Computed values

compound, space group, theory, temperature derivative of thermal pressure in the a direction at 300 K [MPa/K], ∂P_b/∂T at constant strain at 300 K [MPa/K], thermal pressure coefficient along the c axis at 300 K [MPa/K]
AlTiN2, "P4/mmm, #123", r²SCAN, 6.4, 6.4, 6.4
Cu3Al, Pmmn, r²SCAN, 6.4, 6.5, 6.2
FeB4, "Pnnm, #58", r²SCAN, 6.1, 4.8, 3.4
Al2SbAs, P-4m2, r2SCAN+rVV10, 0.89, 0.89, 0.86
Ga2(SeO4)3, "R-3, #148", r²SCAN, 1.4, 1.4, 0.99
Sr4IrO6, R-3c, r²SCAN, 3.7, 3.7, 4.4
Co2Al5, "P63/mmc, #194", r²SCAN, 3.6, 3.6, 4.4
gray antimony (Sb), -, r2SCAN+rVV10, 1.4, 1.4, 1.2
CuGeAsSe, R3m, r²SCAN, 1.8, 1.8, 2.1
CaGe2O5, Pbam, r²SCAN, 3.3, 3.0, 3.6
Ag2GeS3, "Cmc21, #36", r²SCAN, 1.2, 1.8, 0.51
Sr3Al2N4, "Pnna, #52", r²SCAN, 2.5, 2.0, 2.8
tetragonal PbTiO3, "P4mm, #99", r²SCAN, 2.9, 2.9, 1.2
Li2TaNbO6, "R3, #146", r²SCAN, 4.6, 4.6, 3.4
YCu2Ge2, "I4/mmm, #139", r²SCAN, 4.9, 4.9, 3.9
2H-MoSe2, -, r2SCAN+rVV10, 1.7, 1.7, 0.62
T′-La2CuO4, "I4/mmm, #139", r²SCAN, 4.7, 4.7, 4.4
Ba2CrNbO6, "P63/mmc, #194", r2SCAN+U, 4.2, 4.2, 3.9
chalcopyrite CuAlTe2, -, r2SCAN+rVV10, 1.4, 1.4, 1.4
Ca3BN3, "P4/mmm, #123", r²SCAN, 3.3, 3.3, 2.7
ZrTi2Ni9, "R-3m, #166", r²SCAN, 5.8, 5.8, 6.3
MnP-type PdSi, -, r²SCAN, 5.1, 3.9, 6.0
hexagonal diamond Si, P63/mmc, r²SCAN, 0.77, 0.77, 0.84
Nb4O5, P42/nmc, r²SCAN, 4.0, 4.0, 4.1